Calculated properties

We ran PBE0-D3(BJ) on the gas-phase reaction GeH3(SiMe3) → GeH3 + SiMe3 and found that its initial-state Ge-Si bond length for the ligand that is lost is 2.378 Å, its total Mayer-Wiberg bond order to the leaving ligand is 0.93, its relaxed force constant of the dissociating bond is 158 N/m, its q_Bader(LG), reactant (LG = leaving group) is 0.39 e and its electronic dissociation energy to frozen fragments is 319 kJ mol⁻¹.